r2SCAN+D3(BJ) gives a neutral Nb vacancy (site 2 of 2) in Nb2WVS8 (Pmm2) (24-atom cell) (remark: doubtful: the cell, or its vacuum, may be too small for this result) a near-EF spin polarization of -18.09 %.